With rev-vdW-DF2, we obtain for C2H6 on the Al/Co-terminated (110) surface of CoAl a longest C-H bond length within the adsorbate of 1.11 Å and a C-C bond length within the adsorbate of 1.52 Å.